Simulation summary

Calculations on the Zn$_\text{Si}$–Cr$_\text{i}$ complex in silicon (Si) (charge state -1, total spin 5/2, approximate point group C3v) with HSE06 yield a summed spin population Σρ(Cr) of 3.94 electrons, a summed spin population Σρ(Si) of 1.01 electrons and a summed spin population Σρ(Zn) of 0.05 electrons.